{"formula": "YScO3", "sg": "P3m1", "xc": "GW (G0W0 from PBE)", "calculated band-gap energy [eV]": 5.63, "experiment": "YScO3 (phase not stated): band gap = 5.8 eV (film, co-sputtered on Ge)"}
{"formula": "Be1 Mn1 V1", "sg": "Ama2, orthorhombic", "case": "ε_biax = +1.5% in the (001) plane", "xc": "AM05", "calculated band-gap energy [eV]": 0.00}
{"formula": "Ag1 Al2 Cu1", "sg": "P4mm, tetragonal", "case": "uniaxial [100] strain of -1.5%", "xc": "PBE", "calculated band-gap energy [eV]": 0.00}
{"formula": "oldhamite (calcium sulfide)", "case": "under 3 GPa pressure", "xc": "GW (G0W0 from LDA)", "calculated band-gap energy [eV]": 4.08, "experiment": "CaS (NaCl type, Fm-3m) at ambient pressure: band gap = 4.43 eV (single crystal, 2 K, indirect, X conduction band to Gamma valence band)"}